Calculated properties

Compound  Symmetry  System  Theory  Result
monoclinic LiVO₃  -  -  r²SCAN  volume 12 Å³ per atom
SnSiP  P3̄m1  -  r²SCAN  spin polarisation of the current, negative for the minority spin 0.0 %; lowest plasma frequency of any direction 0.88 eV; highest plasma frequency of any direction 5.58 eV; resistivity times mean free path 21.9 10⁻¹⁶ Ω m²; resistivity times mean free path, along the best axis 15.1 10⁻¹⁶ Ω m²; resistivity times mean free path, along the worst axis 243.2 10⁻¹⁶ Ω m²
NaAu₃Se₂  P3̄m1  -  r²SCAN  electronic permittivity 7.70; lowest optical vibration at Γ -35 cm⁻¹; highest vibration at Γ, with the longitudinal shift 247 cm⁻¹
ordered RbCd₀.₅Zn₀.₅P  Pmm2  gap: HSE06, wavelength: 589, thickness: 500  r2SCAN with independent particles and HSE06's gap  electronic permittivity by independent particles 7.24
Cs₂TaReTe₆  P3̄m1  -  a learned potential, on a structure that the potential relaxed and DFT didn't  volume by a learned potential, on a structure that it relaxed and DFT didn't 33.56 Å³ per atom; formation energy by a learned potential, on a structure that it relaxed and DFT didn't -0.494 eV per atom; energy above rivals by a learned potential, on a structure that it relaxed and DFT didn't 148 meV per atom
ordered Cd₀.₅Zn₀.₅As₂  F222  -  r2SCAN+rVV10  formation energy -0.1 eV per atom
SrAu₂O₄  I4₁/a  -  r2SCAN, of the electrons alone, at long wavelengths  refractive index 2.417; birefringence 0.350
VAsP  C2/m  -  r²SCAN  formation energy -0.5 eV per atom
KY(TeO3)2  Pnma  -  HSE06  calculated least direct gap 4.24 eV
CuGaO₂  Pna2₁  -  r2SCAN+rVV10  calculated Kane energy of the transition across the least direct gap 0.03 eV
PbCrO₄  I4₁/amd  -  the Wannier-Mott model (on r2SCAN's masses and permittivity)  binding energy of the exciton by the Wannier-Mott model 0.222 eV; radius of the exciton by the Wannier-Mott model 6.7 Å
Li₂CdSe₂  R3m  -  HSE06  calculated band gap 2.5 eV